Within HSE06, the Hf_Si defect near the orthorhombic Hf0.5Zr0.5O2(100)/amorphous SiO2 interface (2.1 Å from interface 2 in a-SiO2, coordinated by 4 O) (remark: one site in one model; a metastable level; includes a wider rearrangement of the stack; involves a charge at which the stack's own anions bond to each other; not converged with the cell's size; its depth differs with its charge; this method missed its lab check; includes rebonding) is found to have a frozen-geometry +4 → +3 transition level above the valence-band top of orthorhombic Hf0.5Zr0.5O2 of 4.88 eV, an E_rel (q: +4 → +3, after the vertical transition) of 3.21 eV and a configuration-coordinate difference ΔQ between the +4 and +3 charge states of 14.3 amu^½ Å.